{"compound": "Sn₂HfS₆", "space_group": "C2/m, no. 12", "system": "isolated sheet, 1-layer-thick film", "method": "HSE06@PBE", "calculated band gap [eV]": 1.88}